Simulation summary

According to DFT-r2SCAN, a Pt$_{\mathrm{Ir}}$ center in FeIr$_2$Zn [P4/mmm, #123] (1 in 16) has a D(E) averaged from about 0.4 eV below to about 0.4 eV above E$_F$ of 0.636 states/eV per atom, a total spin magnetic moment of the cell of 0.001 Bohr magnetons and a highest spin moment of any atom of 3.027 Bohr magnetons.